Calculated properties

* Cd2HgSSe2 (I-4m2): r2SCAN directionally averaged hole effective mass (harmonic mean) 0.156 m0, Voigt–Reuss–Hill shear modulus 15.16 GPa, Hill-averaged Young's modulus 41.58 GPa, stiffness matrix element C11 79.97 GPa, stiffness matrix element C12 34.12 GPa